Computed values

Within DFT (PBEsol), Zn3SiGe2N6 (C2/m) (remark: doubtful) is found to have a mean electron effective mass of 0.40 m_e. Within RPBE+D3, K4BePAs (R3m) is found to have a mean electron effective mass of 0.30 m_e. ordered InGaMg0.5Cd0.5O4 (Pm) was studied in DFT (PBE), where its mean electron effective mass equals 0.21 m_e. ordered GaTe0.375Se0.375S0.25 (Pm) was studied in r²SCAN+D3(BJ), where its mean electron effective mass equals 0.19 m_e. Within DFT-LDA, ordered Zn0.5Cd0.5Ga2O4 (F-43m) is found to have a mean electron effective mass of 0.23 m_e. ordered W0.5Mo0.5O3 (Pm) was studied in optB88-vdW (remark: doubtful), where its mean electron effective mass equals 0.72 m_e. A 2D form of ordered Sb2Te0.75S2.25 was studied in DFT (PBE), where its mean electron effective mass equals 0.20 m_e. Within DFT (PBE), ordered Ti0.5Zr0.5O2 (P21) (remark: doubtful) is found to have a mean electron effective mass of 4.11 m_e. A 2D form of ordered In0.5Ga0.5Se (P3m1) (2 ML) was studied in r²SCAN+D3(BJ), where its mean electron effective mass equals 0.16 m_e. A sheet of BiPTa2O4S4 (Cm) (2 layers) was studied in PBE+D3(BJ), where its mean electron effective mass equals 0.66 m_e. Within PBE+D3(BJ), vanadium(V) oxide arsenate (Pmn21) (remark: doubtful) is found to have a mean electron effective mass of 5.23 m_e. AlGe2TaO8 (I-4m2) was studied in DFT (PBE), where its mean electron effective mass equals 0.41 m_e. ScVAs2Br2 (Pm) was studied in PBE+D3(BJ) (remark: doubtful), where its mean electron effective mass equals 2.06 m_e. Within DFT (PBEsol), ordered Sn0.5Si0.5SSe (P1) (remark: doubtful) is found to have a mean electron effective mass of 0.34 m_e. ordered Sn0.5Ge0.5S0.5Se0.5 (Pmc21) was studied in rev-vdW-DF2, where its mean electron effective mass equals 0.29 m_e. Within rev-vdW-DF2, CsRbSnBr4Cl2 (I-4m2) is found to have a mean electron effective mass of 0.45 m_e.